Computed values

When Y2CoRuGa (space group Imm2) is calculated with DFT (PBEsol), the resistivity of a square wire of width 8 nm at room temperature is 55.9 μΩ-cm.